Simulation summary

formula & space group & case & theory & result \\
\hline
CdHg$_{4}$S$_{2}$Se$_{3}$ & Imm2, No. 44 & - & Stillinger-Weber (force field) & polycrystalline shear modulus in the Voigt-Reuss-Hill approximation 23.13 GPa; polycrystalline Young's modulus (Hill) 61.25 GPa; polycrystalline Poisson's ratio ν (Hill average) 0.324; isotropic aggregate V$_{P}$ 3.435 km/s; isotropic aggregate V$_{S}$ 1.752 km/s; elastic Debye temperature θ$_{D}$ 195.3 K \\
CdS$_{4}$Sb$_{2}$ & R$\bar{3}$m, No. 166 & - & PET-MAD-S 1.6+D3(BJ) (machine-learned potential) & polycrystalline shear modulus in the Voigt-Reuss-Hill approximation 21.53 GPa; polycrystalline Young's modulus (Hill) 55.94 GPa; C$_{11}$ 88.93 GPa; C$_{12}$ 41.80 GPa; C$_{13}$ 28.95 GPa; C$_{33}$ 56.37 GPa \\
MgS$_{4}$V$_{2}$ & Imm2, No. 44 & at 4 GPa & PET-MAD-S 1.6 (machine-learned potential) & polycrystalline shear modulus in the Voigt-Reuss-Hill approximation 56.30 GPa; polycrystalline Young's modulus (Hill) 143.9 GPa; polycrystalline Poisson's ratio ν (Hill average) 0.278; isotropic aggregate V$_{P}$ 6.984 km/s; isotropic aggregate V$_{S}$ 3.874 km/s; elastic Debye temperature θ$_{D}$ 508.9 K \\
SeTeZn$_{2}$ & R3m, No. 160 & - & PET-OMat-S (machine-learned potential) & polycrystalline shear modulus in the Voigt-Reuss-Hill approximation 23.42 GPa; polycrystalline Young's modulus (Hill) 60.41 GPa; C$_{11}$ 84.07 GPa; C$_{12}$ 31.81 GPa; C$_{13}$ 26.69 GPa; C$_{33}$ 91.75 GPa \\
CsH$_{4}$RbSr & Cmcm, No. 63 & on the lattice of CsRbCaH4 & DFT (PBEsol) & polycrystalline shear modulus in the Voigt-Reuss-Hill approximation 12.30 GPa; polycrystalline Young's modulus (Hill) 31.79 GPa; polycrystalline Poisson's ratio ν (Hill average) 0.292; isotropic aggregate V$_{P}$ 3.497 km/s; isotropic aggregate V$_{S}$ 1.894 km/s \\
GeLu$_{4}$O$_{14}$Si$_{3}$ & R$\bar{3}$m, No. 166 & - & MACE-MPA-0 (machine-learned potential) & polycrystalline shear modulus in the Voigt-Reuss-Hill approximation 116.3 GPa; polycrystalline Young's modulus (Hill) 295.7 GPa; C$_{11}$ 369.1 GPa; C$_{12}$ 131.0 GPa; C$_{13}$ 158.0 GPa; C$_{33}$ 306.5 GPa \\
Cu$_{2}$In$_{2}$Se$_{5}$Zn & Cm, No. 8 & on the lattice of Cu2CdIn2Se5 & MACE-MPA-0+D3(BJ) (machine-learned potential) & polycrystalline shear modulus in the Voigt-Reuss-Hill approximation 19.51 GPa; polycrystalline Young's modulus (Hill) 51.39 GPa; polycrystalline Poisson's ratio ν (Hill average) 0.317; isotropic aggregate V$_{P}$ 3.680 km/s; isotropic aggregate V$_{S}$ 1.904 km/s; elastic Debye temperature θ$_{D}$ 216.4 K \\
FeCo3Pd4Ni6 & Pm & - & SevenNet-l3i5 (machine-learned potential) & polycrystalline shear modulus in the Voigt-Reuss-Hill approximation 57.71 GPa; polycrystalline Young's modulus (Hill) 155.2 GPa; polycrystalline Poisson's ratio ν (Hill average) 0.345; isotropic aggregate V$_{P}$ 5.064 km/s; isotropic aggregate V$_{S}$ 2.462 km/s; elastic Debye temperature θ$_{D}$ 354.1 K \\
Hg$_{2}$MgTe$_{4}$Zn & P3m1, No. 156 & - & PET-OMAD-S (machine-learned potential) & polycrystalline shear modulus in the Voigt-Reuss-Hill approximation 12.19 GPa; polycrystalline Young's modulus (Hill) 33.21 GPa; C$_{11}$ 57.28 GPa; C$_{12}$ 35.67 GPa; C$_{13}$ 25.16 GPa; C$_{33}$ 74.16 GPa \\
K$_{4}$Mg$_{2}$SiSn & Amm2, No. 38 & - & PET-OMat-S (machine-learned potential) & polycrystalline shear modulus in the Voigt-Reuss-Hill approximation 8.06 GPa; polycrystalline Young's modulus (Hill) 20.27 GPa; polycrystalline Poisson's ratio ν (Hill average) 0.257; isotropic aggregate V$_{P}$ 3.548 km/s; isotropic aggregate V$_{S}$ 2.028 km/s; elastic Debye temperature θ$_{D}$ 200.9 K \\
BrCl$_{2}$Cu$_{4}$I & I$\bar{4}$, No. 82 & - & PET-OMAD-S+D3(BJ) (machine-learned potential) & polycrystalline shear modulus in the Voigt-Reuss-Hill approximation 11.84 GPa; polycrystalline Young's modulus (Hill) 33.43 GPa; C$_{11}$ 70.97 GPa; C$_{12}$ 57.65 GPa; C$_{13}$ 60.17 GPa; C$_{33}$ 72.81 GPa \\
Cu$_{2}$GeSn$_{3}$Te$_{6}$ & C2/m, No. 12 & - & PET-OMAD-S (machine-learned potential) & polycrystalline shear modulus in the Voigt-Reuss-Hill approximation 24.38 GPa; polycrystalline Young's modulus (Hill) 63.97 GPa; polycrystalline Poisson's ratio ν (Hill average) 0.312; isotropic aggregate V$_{P}$ 3.529 km/s; isotropic aggregate V$_{S}$ 1.846 km/s; elastic Debye temperature θ$_{D}$ 208.7 K \\
BiCsNa$_{2}$ & R$\bar{3}$m, No. 166 & - & DFT (PBEsol) & polycrystalline shear modulus in the Voigt-Reuss-Hill approximation 7.98 GPa; polycrystalline Young's modulus (Hill) 18.63 GPa; C$_{11}$ 37.47 GPa; C$_{12}$ 9.02 GPa; C$_{13}$ 2.53 GPa; C$_{33}$ 7.30 GPa \\
CoFeNi$_{4}$Pt$_{4}$ & P4mm, No. 99 & - & PET-OMat-S (machine-learned potential) & polycrystalline shear modulus in the Voigt-Reuss-Hill approximation 80.79 GPa; polycrystalline Young's modulus (Hill) 212.9 GPa; C$_{11}$ 326.7 GPa; C$_{12}$ 107.4 GPa; C$_{13}$ 161.0 GPa; C$_{33}$ 239.7 GPa \\
Ag$_{2}$S$_{3}$Ti & Cmc2$_{1}$, No. 36 & - & PET-OMat-S (machine-learned potential) & polycrystalline shear modulus in the Voigt-Reuss-Hill approximation 12.89 GPa; polycrystalline Young's modulus (Hill) 35.58 GPa; polycrystalline Poisson's ratio ν (Hill average) 0.380; isotropic aggregate V$_{P}$ 3.925 km/s; isotropic aggregate V$_{S}$ 1.725 km/s; elastic Debye temperature θ$_{D}$ 203.9 K \\
Rh2Pt5 & C2/m & - & PET-OMAD-S (machine-learned potential) & polycrystalline shear modulus in the Voigt-Reuss-Hill approximation 91.20 GPa; polycrystalline Young's modulus (Hill) 245.9 GPa; polycrystalline Poisson's ratio ν (Hill average) 0.348; isotropic aggregate V$_{P}$ 4.510 km/s; isotropic aggregate V$_{S}$ 2.177 km/s; elastic Debye temperature θ$_{D}$ 298.3 K \\